Calculated properties

- Cs2NaTaTeSe3 [Cm]: r2SCAN mean electronic relative permittivity 4.104, long-wavelength refractive index (mean over directions) 2.026
- MnFeGa2 [Fm-3m]: PET-OMat-S (machine-learned potential) elastic constant C11 62.91 GPa, elastic constant C12 102.5 GPa, elastic constant C44 68.29 GPa
- Mo2RhC [P63/mmc]: LDA volume 12.5 Å³ per atom
- Cd4SnSSe4 [R3m]: rVV10 (remark: doubtful: it includes the strain energy of another functional's geometry) formation energy -0.47 eV per atom